Computed values

Co₁₀B₄CTe in I422; DFT-PBE; density of electronic states g(E) within roughly 0.4 eV on either side of the Fermi level 0.955 states/eV per atom; spin polarization near EF -22.55 %; maximum site-projected spin moment 0.435 μB
Al₉Pt₂Ca in P6/mmm; DFT-PBEsol; density of electronic states g(E) within roughly 0.4 eV on either side of the Fermi level 0.324 states/eV per atom
CsBa2 in P63/mmc, on the lattice of CsK2; DFT (r2SCAN); density of electronic states g(E) within roughly 0.4 eV on either side of the Fermi level 1.469 states/eV per atom
Ta3Nb5N8 in P3m1, +1% uniaxial strain along [0001]; DFT-PBE; density of electronic states g(E) within roughly 0.4 eV on either side of the Fermi level 0.097 states/eV per atom
NiCo₅Fe₆ in Pmmm, -0.8% uniaxial strain along [010]; DFT-PBE; density of electronic states g(E) within roughly 0.4 eV on either side of the Fermi level 0.843 states/eV per atom; spin polarization near EF -62.05 %; maximum site-projected spin moment 2.807 μB; E_strained − E_unstrained 0.264 meV/atom; uniaxial stress σ (positive in tension) -1.037 GPa
Zr₂HfN₃ in C2/m, C2/m order with 44% unlike pairs; DFT-PBEsol; density of electronic states g(E) within roughly 0.4 eV on either side of the Fermi level 0.301 states/eV per atom
Sn₂S₂SeTe in P3m1, P3m1 order with 10% unlike pairs; PBE+D3(BJ); density of electronic states g(E) within roughly 0.4 eV on either side of the Fermi level 0.256 states/eV per atom; total energy minus that of the P3m1 configuration in which 40% of pairs are unlike -0.202 meV/atom
W2NbMoGe2Si6 in Pm, -1% biaxial strain in the (001) plane; DFT-PBEsol; density of electronic states g(E) within roughly 0.4 eV on either side of the Fermi level 0.233 states/eV per atom; E_strained − E_unstrained 4.188 meV/atom; average in-plane stress (tensile positive) -4.781 GPa
TiHfSe₃Te in P2₁/m; rev-vdW-DF2; density of electronic states g(E) within roughly 0.4 eV on either side of the Fermi level 0.343 states/eV per atom
Ni₂Co₃Si₁₀ in C2/m, +2% uniaxial strain along [001], other dimensions held; DFT (r2SCAN); density of electronic states g(E) within roughly 0.4 eV on either side of the Fermi level 0.204 states/eV per atom; E_strained − E_unstrained 5.450 meV/atom; uniaxial stress σ (positive in tension) 6.737 GPa
δ-MoN in P63mc; DFT-PBE; density of electronic states g(E) within roughly 0.4 eV on either side of the Fermi level 0.409 states/eV per atom
Ni8GeSi7 in Cm; DFT-PBEsol; density of electronic states g(E) within roughly 0.4 eV on either side of the Fermi level 0.280 states/eV per atom